{"formula": "added Li atom in a-Mo2C", "case": "largest interstitial voids as initial sites, relaxed, arithmetic mean over sites", "xc": "r2SCAN", "remark": "this method missed its lab check; a learned potential made the glass; single hops understate the barrier to diffusion", "barrier of the easiest single hop [eV]": 1.34, "solution energy at the easiest hop's saddle (against bulk Li) [eV]": 1.87}
{"formula": "added B atom in a-Ti42Si8N50", "case": "largest interstitial voids as initial sites, relaxed, arithmetic mean over sites", "xc": "RPBE on r2SCAN geometries", "remark": "the same calculation in r2SCAN missed its lab check; a learned potential made the glass; other atoms move most in some hops; some hops don't start from their lowest state; single hops understate the barrier to diffusion", "barrier of the easiest single hop [eV]": 1.23, "solution energy at the easiest hop's saddle (against bulk B) [eV]": 1.51}